rhombohedral Sb1 Sc2 Te1 in R3m was studied in r2SCAN+rVV10, where its plasma frequency equals 2.80 eV, its rms Fermi velocity equals 3.12 ×10⁵ m/s, its resistivity times mean free path equals 20.9 ×10⁻¹⁶ Ω m², its lowest plasma frequency equals 1.72 eV, its highest plasma frequency equals 3.21 eV and its resistivity times mean free path along best axis equals 16.4 ×10⁻¹⁶ Ω m².
monoclinic Ba2InGa3 intermetallic in Cm was studied in r²SCAN, where its field gradient Vzz (In) equals -2.19 ×10²¹ V/m², its field gradient's asymmetry (In) equals 0.70, its quadrupole coupling size (In) equals 41.0 MHz and its highest NQR line (In) equals 6.55 MHz.
orthorhombic strontium actinium iron oxide (SrAc3Fe4O12) in Amm2 was studied in r2SCAN+U, where its nearest neighbours (Fe–O) equals 1.95 Å, its nearest neighbours (Ac–O) equals 2.65 Å and its nearest neighbours (Sr–O) equals 2.65 Å.
orthorhombic Sc5TaIr6 intermetallic in Immm was studied in r²SCAN, where its elastic constant (C44) equals 86.5 GPa, its elastic constant (C55) equals 112 GPa and its elastic constant (C66) equals 81.6 GPa.
Ca2Ni3N2 in Cmce was studied in r²SCAN, where its nearest neighbours (Ni–N) equals 1.78 Å and its nearest neighbours (Ca–N) equals 2.44 Å.
monoclinic calcium bismuth oxide (Ca2Bi10O17) in Cm was studied in r2SCAN+SOC, where its valence spin splitting equals 5 meV, its conduction spin splitting equals 12 meV and its conduction spin splitting coefficient α equals 0.25 eV Å.
tetragonal NiPt2Zn3 intermetallic in P4/mmm was studied in r²SCAN, where its volume equals 13.3 Å³ per atom.
monoclinic As1 Ge1 O4 Tl1 in P2_1/m was studied in r2SCAN+rVV10, where its hole mass (along b) equals 1.3 m_e, its hole mass (at 2° from a) equals 2.7 m_e and its hole mass (at 2° from the normal to the ab plane) equals 5.6 m_e.
orthorhombic calcium gold germanide (Ca5Au2Ge2) in Cmce was studied in r²SCAN, where its mean Bader charge (Ca) equals 1.36 e, its mean Bader charge (Au) equals -1.59 e and its mean Bader charge (Ge) equals -1.81 e.
cubic potassium technetium bromide (K2TcBr6) in Fm-3m was studied in r2SCAN+rVV10 shifted to the HSE06 gap, where its direct absorption at 589 nm equals 0.00 per μm and its efficiency of an ideal solar cell 0.5 μm thick by direct absorption equals 7.1 %.
tetragonal Cu2 O2 S1 Se1 Y2 in P4mm was studied in r²SCAN, where its elastic constant (C11) equals 199 GPa, its elastic constant (C12) equals 51.7 GPa, its elastic constant (C13) equals 60.7 GPa, its elastic constant (C33) equals 124 GPa, its elastic constant (C44) equals 26.8 GPa and its elastic constant (C66) equals 50.5 GPa.
Within r²SCAN, monoclinic lanthanum rhodium germanide (La3Rh2Ge4) in C2/m is found to have a shear modulus of 44.5 GPa, a Young's modulus of 115 GPa, a Poisson ratio of 0.29, a density of 7.55 g/cm³, a hydrostatic bulk modulus of 89.3 GPa and a universal anisotropy index of 0.64.
orthorhombic bismuth tin selenide (Bi2SnSe4) in Cmcm was studied in r2SCAN+rVV10, where its mean electron effective mass equals 0.18 electron masses.
InOF in Pbcm was studied in r²SCAN, where its mean Bader charge (In) equals 2.06 e, its mean Bader charge (O) equals -1.28 e and its mean Bader charge (F) equals -0.78 e.
triclinic palladium gold hydride (Pd6AuH3) in P1 was studied in r²SCAN, where its mean interband ε2 from 800 to 2500 nm equals 39.
Within r²SCAN, monoclinic silver chromium vanadium sulfide (Ag2CrV2S6) in C2/m is found to have a distance to the next valence band of its spin of 0.18 eV.